{"compound": "tetragonal Li₄Ti₄Ni₅Ge₅", "space_group": "I4̄", "method": "r2SCAN meta-GGA", "magnetic moment per atom [μB per atom]": 0.0}
{"compound": "tetragonal AgAl₄Sb₃Te₂", "space_group": "I4̄m2", "method": "r²SCAN+rVV10", "magnetic moment per atom [μB per atom]": 0.0}
{"compound": "trigonal HgTe₂", "space_group": "P3₂21", "method": "r²SCAN+rVV10", "magnetic moment per atom [μB per atom]": 0.0}
{"compound": "hexagonal ZrTi₂", "space_group": "P6/mmm", "method": "r2SCAN meta-GGA", "magnetic moment per atom [μB per atom]": 0.0}
{"compound": "tetragonal TaNb₂Sn", "space_group": "P4/mmm", "method": "r2SCAN meta-GGA", "magnetic moment per atom [μB per atom]": 0.0}
{"compound": "W3B4", "space_group": "Cmmm", "method": "GGA-PBEsol", "magnetic moment per atom [μB per atom]": 0.0}
{"compound": "monoclinic ordered Ga₀.₇₅Al₀.₂₅Te₀.₂₅Se₀.₇₅", "space_group": "Cm", "method": "r²SCAN+D4", "magnetic moment per atom [μB per atom]": 0.0}
{"compound": "orthorhombic YTa₂N₄", "space_group": "Cmcm", "method": "r2SCAN meta-GGA", "magnetic moment per atom [μB per atom]": 0.0}